Formula & Case & Method & Remark & Result \\
\hline
NH₂/NH-terminated β-Si₃N₄(0001) with 6.0 NH₂ nm⁻² and 6.0 NH nm⁻² & surface N atom (bonded to 2 H and Si, and to Hf of the adsorbate; 0.1 Å above the adsorbate-free surface's top heavy atom) beside the adsorbed product of the step N-Hf(NMe2)3* + NH3 → N-Hf(NH2)(NMe2)2* + HNMe2 (earlier: Hf(NMe2)4 binds at N-H and loses NMe2 as HNMe2), θ = 0.67 nm⁻² & r2SCAN on r2SCAN+rVV10 geometries & the product may have lower forms & Bader charge of N (ground state) -1.61 e; Bader charge of N (with the core hole, counting its charge) -1.44 e \\
dried amorphous SiO2, with strained, exposed Si and 1.4 free OH per nm² & N atom (bonded to H, N and C) of intact adsorbed benzotriazole, coverage 0.69 per nm² & r2SCAN on r2SCAN+rVV10 geometries & one small patch, and a learned potential made the glass; the surface is metastable, as it has a lower form & Bader charge of N (ground state) -0.83 e \\
AlN(0001) slab with a mixed top termination of 75% Al–NH₂ and 25% Al–NH₃ & surface N atom (bonded to 3 H and Al; donating 2 H bonds to F, donating 2 H bonds to N; level with the adsorbate-free surface's top heavy atom) beside reacted hexafluorobutadiene (split into C4HF5 (with H from the slab, on N) and F (with no bond to the surface)), θ = 1.00 nm⁻² & r2SCAN on r2SCAN+rVV10 geometries & the slab has an unscreened polarization field; other products may be lower & Bader charge of N (ground state) -1.55 e; Bader charge of N (with the core hole, counting its charge) -1.42 e \\
wurtzite gallium nitride & phosphorus at the nitrogen position paired with a native nitrogen interstitial, defect charge of +1 & DFT-r2SCAN & - & Bader charge of N (one atom 2.9 Å from the defect's centre) -1.65 e; Bader charge of Ga (one atom 3.0 Å from the defect's centre) 1.61 e; Bader charge of Ga (one atom 3.2 Å from the defect's centre) 1.61 e; Bader charge of Ga (mean over 3 atoms 3.3 Å from the defect's centre) 1.62 e; Bader charge of Ga (mean over 2 atoms 3.4 Å from the defect's centre) 1.60 e; Bader charge of Ga (one atom 3.5 Å from the defect's centre) 1.61 e \\